DFT results

Formula, Space group, Case, Method, Result
Zn2CaSrAs3, "C2/m, #12", (100) surface plane, r2SCAN, surface energy per unit area 0.71 J m-2
dipotassium sulfite, "P-3m1, #164", -, HSE06, theoretical energy gap 6.34 eV